{"compound": "KTa5O13", "space_group": "Pbcm", "method": "DFT (r2SCAN)", "CBM effective mass [mₑ]": 3.30}
{"compound": "C7H11N3O2S", "space_group": "P-1", "method": "r²SCAN+rVV10", "CBM effective mass [mₑ]": 12.00}
{"compound": "Bi3Ni3TaMg2", "space_group": "Cc", "method": "DFT (r2SCAN)", "CBM effective mass [mₑ]": 0.73}
{"compound": "RuMnBa4O8", "space_group": "Cmmm", "method": "r²SCAN+U", "CBM effective mass [mₑ]": 0.60}
{"compound": "KCdCrF6", "space_group": "P-31c", "method": "r²SCAN+U", "CBM effective mass [mₑ]": 1.70}
{"compound": "C12H8MnN10", "space_group": "P-1", "method": "r²SCAN+rVV10", "CBM effective mass [mₑ]": 6.00}
{"compound": "AcRhH6", "space_group": "R-3m", "method": "DFT (r2SCAN)", "CBM effective mass [mₑ]": 0.53}
{"compound": "Mg2FeRuO6", "space_group": "R3", "method": "r²SCAN+U", "CBM effective mass [mₑ]": 2.40}
{"compound": "Tl3AsSe4", "space_group": "Pnma", "method": "r²SCAN+rVV10", "CBM effective mass [mₑ]": 1.00}
{"compound": "Ca2TeAt2", "space_group": "P-3m1", "method": "r²SCAN+rVV10", "CBM effective mass [mₑ]": 0.55}
{"compound": "C9H12N4S", "space_group": "P-1", "method": "r²SCAN+rVV10", "CBM effective mass [mₑ]": 46.00}
{"compound": "PuLiKSe3", "space_group": "Cmcm", "method": "r²SCAN+rVV10", "CBM effective mass [mₑ]": 6.00}
{"compound": "SnHg2Rb2Te4", "space_group": "C2/m", "method": "r²SCAN+rVV10", "CBM effective mass [mₑ]": 0.38}
{"compound": "CuY4O7", "space_group": "C2/m", "method": "DFT (r2SCAN)", "CBM effective mass [mₑ]": 2.60}
{"compound": "LiUI6", "space_group": "P-31m", "method": "r²SCAN+rVV10", "CBM effective mass [mₑ]": 6.00}
{"compound": "AuCl", "space_group": "I4_1/amd", "method": "r²SCAN+rVV10", "CBM effective mass [mₑ]": 0.20}
{"compound": "La3ONS2", "space_group": "C2/m", "method": "DFT (r2SCAN)", "CBM effective mass [mₑ]": 1.10}
{"compound": "LuSeF", "space_group": "Pnma", "method": "DFT (r2SCAN)", "CBM effective mass [mₑ]": 1.50}
{"compound": "Pu2Na2KO7", "space_group": "Cmcm", "method": "DFT (r2SCAN)", "CBM effective mass [mₑ]": 4.00}
{"compound": "Cs3RbCd2Sn2", "space_group": "Pm", "method": "DFT (r2SCAN)", "CBM effective mass [mₑ]": 0.64}
{"compound": "InK3C12O12F18", "space_group": "P-3", "method": "DFT (r2SCAN)", "CBM effective mass [mₑ]": 38.00}
{"compound": "NaLiSb2S4", "space_group": "C2", "method": "DFT (r2SCAN)", "CBM effective mass [mₑ]": 0.44}
{"compound": "PdCa4O6", "space_group": "R-3c", "method": "DFT (r2SCAN)", "CBM effective mass [mₑ]": 2.60}
{"compound": "U3O8(OH)2", "space_group": "P-1", "method": "DFT (r2SCAN)", "CBM effective mass [mₑ]": 23.00}